SnZnSSe in P3m1, +3% biaxial strain in the (0001) plane / HSE06 / electron effective mass 0.16 electron masses
NbMoF6 in R-3, on the lattice of VMoF6 / PBEsol / density of states within about 0.2 eV of the Fermi level 0.833 states/eV per atom / spin polarisation near the Fermi level -100 % / largest spin moment on one atom 2.290 μB